Calculated properties

Crystal, Space group, System, Method, Result
Al4NP2Sb, P3m1, on the lattice of Ga4NP2Sb, r²SCAN, electronic density of states near the Fermi level (within about 0.2 eV) 0.086 states/eV per atom
ordered Sc0.75In0.25N, #47, -1.2% biaxial strain parallel to (010), SCAN+rVV10, calculated bandgap energy 1.11 eV
HfTiNbPd, #35, -, r²SCAN, a 4.621 angstrom; length of lattice vector b 4.623 angstrom; cell parameter along the c axis 6.610 angstrom; ρ 10.01 g/cm³; mean nearest-neighbor separation 2.810 angstrom; average distance from Hf to its 14 nearest neighbors 3.053 angstrom
ZrCu2Ga, P63/mmc, -, r²SCAN, cell volume per atom 15.1 Å³ per atom